## MgHg3S2O2 in P3m1
r²SCAN+D4 results
remark: doubtful: the cell and its end members may not have kept one structure
MgHg3O4–MgHg3S4 mixing energy (P3m1 endmembers as reference): 86.68 meV per atom